Computed values

| crystal | symmetry | case | theory | remark | surface energy per unit area [J/m2] |
|---|---|---|---|---|---|
| BaTaSe3 | P63/mmc | (10-10) slab, 18.4-Å-thick slab | DFT-r2SCAN | - | 0.23 |
| K2OsBr6 | C2/m | (110) surface, 11.7 Å film | PET-OMat-S (machine-learned potential) | - | 0.04 |
| ScCuOS | P4/nmm | (100) slab, 3.6-Å-thick slab | DFT-PBEsol | - | 0.71 |
| Ta2WB2 | P4/mbm | (100) slab, 15.2-Å-thick slab | PET-OMat-S (machine-learned potential) | - | 3.51 |
| Sc3Hf2NbN6 | C2/m | (010) slab, 4.7-Å-thick slab | SevenNet-l3i5 (machine-learned potential) | - | 2.65 |
| KGeO6I | P312 | (11-20) slab, 10.1-Å-thick slab | DFT-HSE06 | - | 0.90 |
| Ba4SiCl4 | C2/m | (001) slab, 9.7-Å-thick slab | PET-MAD-S 1.6+D3(BJ) (machine-learned potential) | - | 0.19 |
| Pb2SnSTe2 | P-3m1 | (11-20) surface, 8.8 Å film | DFT-PBEsol | - | 0.33 |
| ZrNiCuSi2 | I-4m2 | (100) slab, 7.4-Å-thick slab | DFT-r2SCAN | - | 2.24 |
| SrCu2In5 | C2/m | (001) slab, 12.1-Å-thick slab | DFT-PBEsol | - | 0.75 |
| AgAt | F-43m | (110) surface, 11.7 Å film | WC | doubtful: it includes the strain energy of another functional's geometry | 0.08 |
| WIrCo2 | Cmcm | (010) slab, 8.9-Å-thick slab | DFT-HSE06 | doubtful: it includes the strain energy of another functional's geometry | 3.14 |